| Compound | Space group | Case | Theory | Remark | Result |
|---|---|---|---|---|---|
| CoAl | Pm-3m | F at a vacancy trap on the Al sublattice, F coordinated by 4 Al and 1 Co, one Co displaced from its site onto the Al sublattice, vacancy formation energy included, F referenced to F2 gas and removed Al to elemental Al | r2SCAN | not checked against measurements; run without spin, though r2SCAN would give the crystal moments; run without spin, though it lies lower with spin | E_sol (no ZPE) 2.10 eV; ZPE-corrected solution energy 2.11 eV |
| RhAl | Pm-3m | O trapped at a vacancy of Rh, O next to 4 Al and 1 Rh, including the vacancy's formation, O taken from O2 gas, removed Rh referred to the pure element | PBEsol on rescaled r²SCAN geometries | not checked against measurements | E_sol (no ZPE) -0.23 eV; solution energy including r2SCAN zero-point energy -0.22 eV |